DFT results

antipolar Pbca phase of ZrO2 with Cd substituted on 3.12% of the cation sites and 1.56% of the O sites vacant for charge compensation, stress-free, one quasi-random Zr31CdO63 cell by HSE06 on r2SCAN+rVV10 geometries (remark: not checked against measurements) => highest filled level relative to the polar Pca21 phase's (aligned at the anions) -0.11 eV, lowest empty level relative to the polar Pca21 phase's (aligned at the anions) 0.02 eV
amorphous 2:1:1 indium-gallium-zinc oxide, O atom (bonded to 1 In and 2 Zn; 3.66 Å from the defect) at an O vacancy (charge +2; the missing O was bonded to 3 In and 1 Zn; nearest metals In at 2.2 Å, In at 2.6 Å, Zn at 2.7 Å, In at 2.7 Å and In at 3.3 Å) by LAK on r2SCAN geometries (remark: such values missed their lab check; a learned potential made the glass; includes a lasting rearrangement of the glass) => quadrupole coupling C_Q of ¹⁷O 3.93 MHz
the gas-phase dissociative electron attachment e⁻ + ZnCl(O2CH) → Zn(O2CH)⁻ (rearranged) + Cl by r2SCAN-D4//ωB97X-D3(BJ) (remark: not checked against measurements) => thermochemical threshold energy at 0 K 2.51 eV
amorphous In-Zn oxide (In:Zn = 1:3), Zn atom (bonded to 4 O at 1.93 to 1.97 Å), defect-free, quenched sample 1 by HSE06 on r2SCAN geometries (remark: such values missed their lab check; a learned potential made the glass) => quadrupole coupling C_Q of ⁶⁷Zn -12.1 MHz
gas-phase ion-pair formation e⁻ + SiH3(hmds) → SiH2(hmds)⁺ + H⁻ + e⁻, hmds: bis(trimethylsilyl)amido by r2SCAN-D4//ωB97X-D3(BJ) (remark: not checked against measurements) => thermochemical threshold energy at 0 K 9.10 eV
hydrogen segregated at the Ru(0001)∥N-terminated WC-type TaN(0001) coincidence interface, one solute atom per 1.01 nm², matched at 16:13 surface cells, rotated by 13.9°, TaN strained by 2.2% and 2.2% by DFT (r2SCAN) (remark: this method missed its lab check; an idealized interface, with no sites tried inside the TaN; the fracture surfaces are metastable) => Rice-Wang change in the work of separation per solute atom (negative if embrittling) (solute on the TaN fracture surface) -1.58 eV, change in the work of separation per area (solute on the TaN fracture surface) -0.25 J/m²
4H-SiC, Pd at the Si position (Pd_Si), 4H polytype, hexagonal (h) Si site, charge -1, 3 unpaired electrons, no free-carrier scattering, 1e20 defects/cm³, averaged over directions by HSE06 (partly with r2SCAN force constants) + T-matrix and Boltzmann transport (remark: the same calculation in r2SCAN missed its lab check on dopants that give free carriers; the defect's scattering is probably a little low; leaves out scattering by the defect's spin or reorientation; from a small supercell, whose images affect the defect strongly) => lattice thermal conductivity at 300 K (free paths limited by boundaries to 20 nm) 25.6 W/(m K), lattice thermal conductivity at 300 K (free paths limited by boundaries to 100 nm) 54.5 W/(m K), lattice thermal conductivity at 300 K (free paths limited by boundaries to 1000 nm) 88.6 W/(m K)
Cl transfer from adsorbed SiH2Cl2 to the surface, leaving adsorbed SiH2Cl, on Si-terminated C54-TiSi2(111) already bearing 3.7 N(CH3)2 per square nanometer, 1.36 nm² cell by r2SCAN+rVV10//rev-vdW-DF2 (remark: not checked against measurements; an adsorbed state may be short-lived; it may split as it lands; the layer rearranges into a higher form than its reference, and a lower one may exist) => reaction energy (each species adsorbed separately) 0.06 eV
reaction SiFI(g) + e⁻ → SiI(g) + F⁻(g) by B2GP-PLYP-D3(BJ)//ωB97X-D3(BJ) (remark: not checked against measurements) => thermochemical threshold energy at 0 K 2.72 eV
exit-channel complex of the gas-phase NbCl5 + CH3 → NbCl4 + CH3Cl abstraction, doublet by ωB97M-V//ωB97X-D3(BJ) (remark: not checked against measurements) => enthalpy at 298 K relative to the separated reactants -123.8 kJ/mol
amorphous 4:2:3 indium-gallium-zinc oxide, O atom (neighbours In at 2.01 Å (which has 4 O), In at 2.17 Å (6 O), In at 2.30 Å (6 O), Zn at 2.32 Å (5 O); 2.28 Å from the defect) at an O vacancy (charge +2; the missing O was bonded to 2 In and 1 Zn; nearest metals Zn at 2.0 Å, In at 2.4 Å, In at 2.6 Å, In at 3.1 Å and Zn at 3.1 Å) by HSE06 on r2SCAN geometries (remark: such values missed their lab check; a learned potential made the glass) => quadrupole coupling C_Q of ¹⁷O -3.46 MHz, field-gradient asymmetry η 0.68
AlHF2 on the Al-terminated (100) surface of RuAl by detailed balance with unit sticking on rev-vdW-DF2 (remark: this method missed its lab check on binding energies) => log10 of the desorption rate constant in s⁻¹ (200 °C) -7.5, log10 of the desorption rate constant in s⁻¹ (300 °C) -3.1, log10 of the desorption rate constant in s⁻¹ (400 °C) -0.1
amorphous In-Ga-Zn oxide (In:Ga:Zn = 2:2:1), O atom (bonded to 3 In and 1 Ga; 3.71 Å from the defect) at interstitial H (charge +1; as a hydroxyl; nearest metals Zn at 2.4 Å, Zn at 2.4 Å, In at 2.7 Å, In at 3.4 Å and Ga at 3.5 Å) by LAK on r2SCAN geometries (remark: such values missed their lab check; a learned potential made the glass) => quadrupole coupling C_Q of ¹⁷O 1.06 MHz
gas-phase reaction Hf(MeCp)2Me(OMe) + NH3 → Hf(MeCp)Me(NH2)(OMe) + MeCpH by ωB97M-V//PBE0-D3(BJ) (remark: not checked against measurements) => reaction enthalpy at 298 K 72.2 kJ/mol, Gibbs energy of reaction at 298 K and 1 bar 55 kJ/mol, Gibbs energy of reaction at 500 K and 1 bar 42 kJ/mol, Gibbs energy of reaction at 700 K and 1 bar 29 kJ/mol
bare InP(110), reaction Hf(NMe2)4 → Hf(NMe2)3* + NMe2* (dissociative adsorption), 1.47 nm² cell by r2SCAN+rVV10 (remark: the saddle may be that of another motion) => Bader charge of the reacting In atom at the transition state 1.14 e, Bader charge of the reacting P atom at the transition state -1.21 e, Bader charge of the reacting Hf atom at the transition state 2.29 e, Bader charge of the reacting N atom at the transition state -1.18 e
pristine Cu(111), ordered monolayer of the carboxylic acid C7H5F9O2 (R-COOH → RCOO* + ½ H2, R = 1H,1H,2H,2H-perfluorohexyl), 2.6 molecules per nm², 1 per cell by rev-vdW-DF2 (remark: this kind of calculation missed its lab check; such tilts were far too large) => tilt of the tails from the surface normal 57 degrees
gas-phase dissociative ionization e⁻ + Rh(C4H6) → Rh + 1,3-C4H6⁺ + 2 e⁻, ligand: butadiene by CCSD(T)//ωB97X-D3(BJ) (remark: not checked against measurements; some of this molecule's thresholds have a large triples correction; a ground state's spin is unsure; an atom's spin-orbit lowering may be too small) => thermochemical threshold energy at 0 K 11.19 eV
amorphous SiO2 with 4.1 OH per nm², reaction O-[C3H9Si]* + Mo(NMe2)4 → O-Mo(NMe2)3* + [C3H9Si]NMe2 (Mo(NMe2)4 = tetrakis(dimethylamido)molybdenum) at a full inhibitor layer of (dimethylamino)trimethylsilane (bound by SiMe3(NMe2) + H* → SiC3H9* + C2H7N; 2.8 per nm²), 1.45 nm² cell, gas at 10 Pa by transition-state theory on HSE06-D3(BJ)//r2SCAN+rVV10 (remark: not checked against measurements; one patch of a glass that a learned potential made; the slab has a lower form; with estimated vibrations) => log10 of the rate constant of the reaction from the adsorbed state in s⁻¹ (250 °C) -21.2
gaseous Mo(cod)(CO)3, name: tricarbonyl(1,5-cyclooctadiene)molybdenum by ωB97X-D3(BJ) => zero-point energy 5.708 eV
bare TiN(100), HfCl4 adsorbed on a full inhibitor layer of acetylacetone (enol) (bound by Hacac → C5H7O2* + ½ H2; 3.4 per nm²), 1.78 nm² cell, gas at 10 Pa by transition-state theory on r2SCAN+rVV10 (remark: not checked against measurements; with estimated vibrations) => log10 of the equilibrium fractional coverage by the intact molecule, ignoring reactions (250 °C) -9.7
Hf(cyclo[CCHCHCHCH]) adsorbed on Hf/N-terminated HfN(100) by rev-vdW-DF2 (remark: this method missed its lab check; the program warned about an electronic state) => formation energy (against Hf(s), CH4(g) and H2(g)) 5.54 eV
a-InGaZnO4 obtained at a quenching rate of 3 K ps⁻¹, O atom (bonded to 1 In, 1 Ga and 2 Zn; 3.38 Å from the defect) at interstitial H (charge -1; as a hydroxyl; nearest metals Ga at 2.4 Å, In at 2.6 Å, Ga at 2.7 Å, Ga at 2.9 Å and Zn at 3.1 Å) by DFT (r2SCAN) (remark: such values missed their lab check; a learned potential made the glass; metals trap two of the electrons, and in HSE06 such forms are almost never as stable as charge +1) => quadrupole coupling C_Q of ¹⁷O 1.54 MHz, field-gradient asymmetry η 0.18
gas-phase reaction SiH3Cl + H2O → SiH3(OH) + HCl by CCSD(T)//PBE0-D3(BJ) (remark: not checked against measurements; the barrier from the reactants' complex may be much higher) => activation enthalpy at 298 K (one step, from separated reactants) 89.0 kJ/mol
the gas-phase reaction [Ga(NHMe)3]2 → 2 Ga(NHMe)3 by a collision-limit estimate on PBE0-D3(BJ) (remark: not checked against measurements) => log10 of an upper bound on the high-pressure rate constant in s⁻¹ (200 °C) 2.6, log10 of an upper bound on the high-pressure rate constant in s⁻¹ (300 °C) 5.7, log10 of an upper bound on the high-pressure rate constant in s⁻¹ (400 °C) 7.8